First-principles data

Within r²SCAN, intermetallic Ca4Mg31Al6 (P321) is found to have a formation energy of -0.05 eV atom⁻¹.